DFT results

formula, space group, theory, volume-specific absorption cross-section σ_abs/V of a small sphere in H₂O (400–700 nm) [μm²/μm³], volume-specific absorption cross-section σ_abs/V of a small sphere in H₂O (700–1350 nm) [μm²/μm³]
Mg₄RhPtGe₂, P-6m2, DFT (r2SCAN), 17, 5.1
ZrTiNb, C2/m, DFT (r2SCAN), 13, 3.9
EuPdTeO6, P312, DFT (r2SCAN), 3.6, 2.6
Ba₂Ni₅Si₄, C2/m, DFT (r2SCAN), 23, 6.8